First-principles data

Task: estimate the r²SCAN + Kubo-Greenwood on PBEsol geometries result for Pt randomly substituted for Co in cobalt silicide CoSi2 (space group Fm-3m) (2.9 per 100 lattice sites, or 9% of the Co sites, atoms at rest, averaged over directions) (remark: the extrapolation to zero broadening is over 20% unsure).
Answer: ρ_res 5.3 micro-ohm cm and specific residual resistivity of the defects ρ_0/c 1.8 μΩ cm per % of sites

Q: What does LDA + Kubo-Greenwood on PBEsol geometries give for Pd randomly substituted for Cu in Cu (space group Fm-3m) (5.8 per 100 lattice sites, atoms at rest, averaged over directions)?
A: The ρ_res is 4.4 micro-ohm cm and the specific residual resistivity of the defects ρ_0/c is 0.76 μΩ cm per % of sites.

Q: What does r²SCAN + Kubo-Greenwood on PBEsol geometries give for Cu randomly substituted for W in tungsten carbide WC (space group P-6m2) (2.9 per 100 lattice sites, or 6% of the W sites, atoms at rest, averaged over directions)?
A: The ρ_res is 281 micro-ohm cm and the specific residual resistivity of the defects ρ_0/c is 96 μΩ cm per % of sites.

Task: estimate the LDA + Kubo-Greenwood on PBEsol geometries result for the amorphous phase of Ru50Zr50 (melt-quenched, atoms at rest) (remark: the same calculation in r2SCAN missed its lab check on glasses; a learned potential made the glass).
Answer: residual dc resistivity 154 micro-ohm cm

Task: estimate the r²SCAN + Kubo-Greenwood on PBEsol geometries result for the amorphous phase of Ta60C15N25 (melt-quenched, atoms at rest) (remark: this method missed its lab check on glasses; a learned potential made the glass).
Answer: residual dc resistivity 229 micro-ohm cm

Q: What does r²SCAN + Kubo-Greenwood on PBEsol geometries give for randomly placed Si vacancies in TiSi (space group Pnma) (12.0 per 100 lattice sites, or 24% of the Si sites, begun with parallel moments, atoms at rest, averaged over directions, two spin channels in parallel) (remark: spin mixing could raise it; may be somewhat high, as the method gives the perfect crystal a resistivity too; the host has few or slow carriers, so it may be off severalfold; some moments ended antiparallel, which may not be the lowest order; the lattice partly rebuilt itself on relaxing; a cell changed shape, which a film might not allow; not fully relaxed; this functional tends to overestimate metals' moments; relaxed without spin)?
A: The ρ_res is 194 micro-ohm cm and the specific residual resistivity of the defects ρ_0/c is 16 μΩ cm per % of sites.

Task: estimate the PBEsol + Kubo-Greenwood result for S randomly substituted for Mo in Mo (space group Im-3m) (6.0 per 100 lattice sites, atoms at rest, averaged over directions).
Answer: ρ_res 49.8 micro-ohm cm and specific residual resistivity of the defects ρ_0/c 8.3 μΩ cm per % of sites

Task: estimate the r²SCAN + Kubo-Greenwood on PBEsol geometries result for the amorphous phase of Ti60Si15C25 (melt-quenched, atoms at rest) (remark: this method missed its lab check on glasses; some light atoms bonded to each other; a learned potential made the glass).
Answer: residual dc resistivity 223 micro-ohm cm